DFT results

We ran r²SCAN on TaIrSi [Pnma, no. 62] (remark: +0.56 eV on another face) and found that its atomic hydrogen adsorption energy minus OH adsorption energy from the r²SCAN meta-GGA is 0.85 eV.